{"formula": "rhombohedral Br6 Ge1 K2 Sn1", "sg": "R3", "case": "cell parameters taken from Ag2SnGeBr6", "xc": "DFT-PBEsol", "mean nearest-neighbour distance [Å]": 2.730, "⟨d_NN⟩ (K site, 6-fold coordination) [Å]": 3.114}
{"formula": "tetragonal Ag1 La1 Pt1", "sg": "P4/nmm", "case": "cell parameters taken from MgLaPt", "xc": "DFT-r2SCAN", "mean nearest-neighbour distance [Å]": 3.009, "⟨d_NN⟩ (Ag site, 8-fold coordination) [Å]": 2.998}
{"formula": "trigonal Cu1 In1 Sb1", "sg": "P3m1", "case": "cell parameters taken from AuInSb", "xc": "DFT-r2SCAN", "mean nearest-neighbour distance [Å]": 2.678, "⟨d_NN⟩ (Cu site, 6-fold coordination) [Å]": 2.718}
{"formula": "L10 VIr", "sg": "P4/mmm", "case": "+1% equibiaxial strain in (100), other strain components zero", "xc": "DFT-r2SCAN", "mean nearest-neighbour distance [Å]": 2.676, "shortest center-to-vertex distance in the Ir coordination polyhedron [Å]": 2.676, "longest Ir bond length in the first coordination shell [Å]": 2.765}
{"formula": "orthorhombic In3 La4 Pt1", "sg": "Pmm2", "case": "cell parameters taken from La4NiIn3", "xc": "DFT-r2SCAN", "mean nearest-neighbour distance [Å]": 2.987, "⟨d_NN⟩ (Pt site, 9-fold coordination) [Å]": 3.149}
{"formula": "rhombohedral As2 In4 N1 P1", "sg": "R3m", "case": "under uniaxial strain of +2% in the [1-100] direction, other dimensions fixed", "xc": "DFT-r2SCAN", "mean nearest-neighbour distance [Å]": 2.450, "shortest center-to-vertex distance in the P coordination polyhedron [Å]": 2.538, "longest P bond length in the first coordination shell [Å]": 2.572}
{"formula": "Rh2ZnSi", "sg": "P4/mmm", "case": "on the lattice of Rh2ZnAl", "xc": "DFT-r2SCAN", "mean nearest-neighbour distance [Å]": 2.546, "⟨d_NN⟩ (Si site, 8-fold coordination) [Å]": 2.511}
{"formula": "rhombohedral tin antimonide", "sg": "R3m", "case": "cell parameters taken from BiSb", "xc": "DFT-PBEsol", "mean nearest-neighbour distance [Å]": 3.042, "⟨d_NN⟩ (Sn site, 3-fold coordination) [Å]": 3.042}
{"formula": "tetragonal Li1 O4 Rb1 W1", "sg": "I-4", "case": "cell parameters taken from CsLiWO4", "xc": "DFT-HSE06", "mean nearest-neighbour distance [Å]": 2.002, "⟨d_NN⟩ (Rb site, 12-fold coordination) [Å]": 3.413}
{"formula": "MgB2GeO6", "sg": "R-3", "case": "+4.5% biaxial strain in the (11-20) plane, other dimensions held", "xc": "DFT-r2SCAN", "mean nearest-neighbour distance [Å]": 1.516, "shortest center-to-vertex distance in the B coordination polyhedron [Å]": 1.382, "longest B bond length in the first coordination shell [Å]": 1.393}
{"formula": "Ta2V2C3", "sg": "R3m", "case": "on the lattice of Ta2Nb2C3", "xc": "DFT-r2SCAN", "mean nearest-neighbour distance [Å]": 2.170, "mean first-shell distance ⟨R⟩ for the V site [Å]": 2.166}
{"formula": "monoclinic As1 Cl2 I1 Zn3", "sg": "Pm", "case": "cell parameters taken from Zn3PCl2I", "xc": "DFT-r2SCAN", "mean nearest-neighbour distance [Å]": 2.385, "⟨d_NN⟩ (As site, 4-fold coordination) [Å]": 2.341}
{"formula": "tetragonal Ag1 Al1 S4 Sn1", "sg": "I-4", "case": "+1.6% equibiaxial strain in (001), other strain components zero", "xc": "DFT-r2SCAN", "mean nearest-neighbour distance [Å]": 2.334, "shortest center-to-vertex distance in the Sn coordination polyhedron [Å]": 2.424, "longest Sn bond length in the first coordination shell [Å]": 2.424}
{"formula": "tetragonal Li2 N2 Si1", "sg": "I4/mmm", "case": "cell parameters taken from Li2CN2", "xc": "DFT-PBEsol", "mean nearest-neighbour distance [Å]": 1.717, "⟨d_NN⟩ (Si site, 2-fold coordination) [Å]": 1.577}
{"formula": "trigonal Mo1 N4 Ti1 Zr2", "sg": "P3m1", "case": "cell parameters taken from TiNb2MoN4", "xc": "DFT-PBEsol", "mean nearest-neighbour distance [Å]": 2.159, "⟨d_NN⟩ (Zr site, 6-fold coordination) [Å]": 2.232}
{"formula": "orthorhombic Ga1 In5 P4 Sb2", "sg": "C222", "case": "under uniaxial strain of +1% in the [010] direction, other dimensions fixed", "xc": "DFT-HSE06", "mean nearest-neighbour distance [Å]": 2.558, "shortest center-to-vertex distance in the In coordination polyhedron [Å]": 2.583, "longest In bond length in the first coordination shell [Å]": 2.779}